Calculated properties

Within VASP (PBEsol with hybrid band edges), Si with 30% Ge, doped with 10^19.25 cm⁻³ B, grown at 900 °C with 10^0 bar of hydrogen, annealed at 625 °C is found to have a base-10 logarithm of the hole concentration per cm³ of 19.25 and a μ − μ_sat of -0.0359 eV.
Within r²SCAN, Th16As2O29 (space group I-42m) (no spin) is found to have a ΔEf of -3.8 eV per atom.
Si: the Si(001) surface with 4 N and 2 H added, structure 9a5bde was studied in our DFT code (PBEsol), where its net change in energy since the start equals -0.95 eV.
Within r²SCAN+rVV10, potassium trichloride (space group P-3c1, no. 165) is found to have a crystallographic density Dx of 2.31 g/cm^3, an energy relative to competing phases of 17 meV per atom and an E_coh of 2.48 eV per atom.
Within r²SCAN+rVV10, BaCaSbH (space group P4/nmm, no. 129) is found to have a ΔEf of -1.1 eV per atom.
CsYZnSe3 (space group Cmcm, no. 63) (spin-unpolarized) was studied in r²SCAN+rVV10, where its ΔEf equals -1.7 eV per atom.
Within our DFT code (r²SCAN), SnS, doped with 10^18.5 cm⁻³ Li, grown at 300 °C with anion share 1 and 10^−2 bar of hydrogen, annealed at 250 °C (remark: hydrogen from H2 or its compound with the anion, whichever gives it the lower chemical potential; in holes, at the solubility limit) is found to have a log₁₀ of the upper limit on doping in cm⁻³ of 20.17.
Within GGA-PBEsol, SmLu2Pd2 (space group R-3, no. 148) (compare: mixture) (remark: 4f levels left out) is found to have a V0 (PBEsol) of 22.79 Å³ per atom and an E_form at the PBEsol level of -0.674 eV per atom.
AcAlN2 (space group I-42d, no. 122) was studied in r²SCAN+rVV10, where its calculated direct band gap equals 2.67 eV.
The (10-11) surface plane of δ′-niobium(III) nitride was studied in GGA-PBE, where its WF equals 3.8 eV. In experiments on NbN (phase not stated), the work function is 3.92 eV.
Within r²SCAN, Y2Pd6H (space group Fm-3m, no. 225) is found to have an atomic volume of 15 Å³ per atom.
Within our DFT code (r²SCAN), silicon containing 10^19.9 aluminum atoms per cm³, grown in a 10^−3.5 bar hydrogen atmosphere at 960 °C and then heat-treated at 400 °C (remark: in holes, at the solubility limit) is found to have a log₁₀ of the upper limit on doping in cm⁻³ of 19.46.